compound; space group; system; functional; remark; result
hexagonal Cl₃CsV(112̄0) slab; P6₃/mmc, hexagonal; 7.2 Å film; r2SCAN; not the ground state; highest spin moment of any atom 2.590 μ_B
tetragonal MnPt₂Sc(100) slab; I4/mmm, tetragonal; 6.1 Å film; PBEsol; -; work function 4.14 eV
Ca3RhCu; Pmmn; (001) surface, 19.4 Å film; r2SCAN; -; surface formation energy 0.66 J m⁻²
trigonal Ba₃NiO₉Ru₂; P3̄m1, trigonal; rhenium on the ruthenium site (Re_{Ru}), 1 in 4; r2SCAN; not the ground state; "a 5.678 Å; cell parameter along the c axis 6.977 Å; ⟨dNN⟩ (dopant site, 6-fold coordination) 1.916 Å; relative change in mean atomic volume 0.186 %"